Formula & Case & Theory & Remark & Result \\
\hline
gaseous Mo(CO)2(NO) & name: dicarbonyl(nitrosyl)molybdenum & binary-encounter-Bethe (BEB) theory on G0W0 levels//ωB97X-D3(BJ) & not checked against measurements & electron-impact ionization rate coefficient (Maxwellian electrons, kT = 2 eV) 1e-15 m³/s; electron-impact ionization rate coefficient (Maxwellian electrons, kT = 3 eV) 5.6e-15 m³/s; electron-impact ionization rate coefficient (Maxwellian electrons, kT = 5 eV) 2.7e-14 m³/s; electron-impact ionization rate coefficient (Maxwellian electrons, kT = 10 eV) 1.2e-13 m³/s \\
gaseous Mn(CO)4 & name: tetracarbonylmanganese & binary-encounter-Bethe (BEB) theory on G0W0 levels//ωB97X-D3(BJ) & not checked against measurements; a ground state's spin is unsure & electron-impact ionization rate coefficient (Maxwellian electrons, kT = 2 eV) 7.6e-16 m³/s; electron-impact ionization rate coefficient (Maxwellian electrons, kT = 3 eV) 4.1e-15 m³/s; electron-impact ionization rate coefficient (Maxwellian electrons, kT = 5 eV) 2.1e-14 m³/s; electron-impact ionization rate coefficient (Maxwellian electrons, kT = 10 eV) 1e-13 m³/s \\
gaseous InMe(acac) & name: (acetylacetonato)(methyl)indium & binary-encounter-Bethe (BEB) theory on G0W0 levels//ωB97X-D3(BJ) & not checked against measurements & electron-impact ionization rate coefficient (Maxwellian electrons, kT = 2 eV) 9.7e-16 m³/s; electron-impact ionization rate coefficient (Maxwellian electrons, kT = 3 eV) 6e-15 m³/s; electron-impact ionization rate coefficient (Maxwellian electrons, kT = 5 eV) 3.4e-14 m³/s; electron-impact ionization rate coefficient (Maxwellian electrons, kT = 10 eV) 1.6e-13 m³/s \\
gaseous GaMe2(PH3) & name: dimethyl(phosphine)gallium & binary-encounter-Bethe (BEB) theory on G0W0 levels//ωB97X-D3(BJ) & not checked against measurements & electron-impact ionization rate coefficient (Maxwellian electrons, kT = 2 eV) 1.4e-15 m³/s; electron-impact ionization rate coefficient (Maxwellian electrons, kT = 3 eV) 6.7e-15 m³/s; electron-impact ionization rate coefficient (Maxwellian electrons, kT = 5 eV) 3.1e-14 m³/s; electron-impact ionization rate coefficient (Maxwellian electrons, kT = 10 eV) 1.3e-13 m³/s \\
gaseous SiH2(NH2)2 & name: diaminosilane & binary-encounter-Bethe (BEB) theory on G0W0 levels//ωB97X-D3(BJ) & not checked against measurements & electron-impact ionization rate coefficient (Maxwellian electrons, kT = 2 eV) 2.5e-16 m³/s; electron-impact ionization rate coefficient (Maxwellian electrons, kT = 3 eV) 2e-15 m³/s; electron-impact ionization rate coefficient (Maxwellian electrons, kT = 5 eV) 1.3e-14 m³/s; electron-impact ionization rate coefficient (Maxwellian electrons, kT = 10 eV) 6.8e-14 m³/s \\
gaseous GaCl(AsH3) & name: (arsine)chlorogallium & binary-encounter-Bethe (BEB) theory on G0W0 levels//ωB97X-D3(BJ) & not checked against measurements & electron-impact ionization rate coefficient (Maxwellian electrons, kT = 2 eV) 5.2e-16 m³/s; electron-impact ionization rate coefficient (Maxwellian electrons, kT = 3 eV) 3.9e-15 m³/s; electron-impact ionization rate coefficient (Maxwellian electrons, kT = 5 eV) 2.3e-14 m³/s; electron-impact ionization rate coefficient (Maxwellian electrons, kT = 10 eV) 1.1e-13 m³/s \\
gaseous Ni(CO)2(thf) & name: dicarbonyl(tetrahydrofuran)nickel & binary-encounter-Bethe (BEB) theory on Hartree-Fock orbitals with an ωB97M-V threshold & not checked against measurements; its ionization threshold is unsure & electron-impact ionization rate coefficient (Maxwellian electrons, kT = 2 eV) 5.6e-16 m³/s; electron-impact ionization rate coefficient (Maxwellian electrons, kT = 3 eV) 3.3e-15 m³/s; electron-impact ionization rate coefficient (Maxwellian electrons, kT = 5 eV) 2e-14 m³/s \\
gaseous GaCl3(SMe2) & name: trichloro(dimethyl sulfide)gallium & binary-encounter-Bethe (BEB) theory on G0W0 levels//ωB97X-D3(BJ) & not checked against measurements & electron-impact ionization rate coefficient (Maxwellian electrons, kT = 2 eV) 4.4e-16 m³/s; electron-impact ionization rate coefficient (Maxwellian electrons, kT = 3 eV) 4.2e-15 m³/s; electron-impact ionization rate coefficient (Maxwellian electrons, kT = 5 eV) 3e-14 m³/s; electron-impact ionization rate coefficient (Maxwellian electrons, kT = 10 eV) 1.6e-13 m³/s \\
gaseous MoO2I2 & name: diiododioxomolybdenum & binary-encounter-Bethe (BEB) theory on G0W0 levels//ωB97X-D3(BJ) & not checked against measurements & electron-impact ionization rate coefficient (Maxwellian electrons, kT = 2 eV) 5.5e-16 m³/s; electron-impact ionization rate coefficient (Maxwellian electrons, kT = 3 eV) 4.5e-15 m³/s; electron-impact ionization rate coefficient (Maxwellian electrons, kT = 5 eV) 2.8e-14 m³/s; electron-impact ionization rate coefficient (Maxwellian electrons, kT = 10 eV) 1.4e-13 m³/s \\
gaseous MoCpCl(CO)3 & name: tricarbonylchloro(cyclopentadienyl)molybdenum & binary-encounter-Bethe (BEB) theory on G0W0 levels//ωB97X-D3(BJ) & not checked against measurements & electron-impact ionization rate coefficient (Maxwellian electrons, kT = 2 eV) 1.2e-15 m³/s; electron-impact ionization rate coefficient (Maxwellian electrons, kT = 3 eV) 8e-15 m³/s; electron-impact ionization rate coefficient (Maxwellian electrons, kT = 5 eV) 4.4e-14 m³/s; electron-impact ionization rate coefficient (Maxwellian electrons, kT = 10 eV) 2.1e-13 m³/s \\
gaseous In(SiH3) & name: (silyl)indium & binary-encounter-Bethe (BEB) theory on G0W0 levels//ωB97X-D3(BJ) & not checked against measurements & electron-impact ionization rate coefficient (Maxwellian electrons, kT = 2 eV) 1.1e-15 m³/s; electron-impact ionization rate coefficient (Maxwellian electrons, kT = 3 eV) 5.6e-15 m³/s; electron-impact ionization rate coefficient (Maxwellian electrons, kT = 5 eV) 2.5e-14 m³/s; electron-impact ionization rate coefficient (Maxwellian electrons, kT = 10 eV) 9.7e-14 m³/s \\
gaseous SbO2(OH) & name: hydroxodioxoantimony & binary-encounter-Bethe (BEB) theory on G0W0 levels//ωB97X-D3(BJ) & not checked against measurements & electron-impact ionization rate coefficient (Maxwellian electrons, kT = 2 eV) 1.2e-16 m³/s; electron-impact ionization rate coefficient (Maxwellian electrons, kT = 3 eV) 1.2e-15 m³/s; electron-impact ionization rate coefficient (Maxwellian electrons, kT = 5 eV) 9.3e-15 m³/s; electron-impact ionization rate coefficient (Maxwellian electrons, kT = 10 eV) 5.4e-14 m³/s \\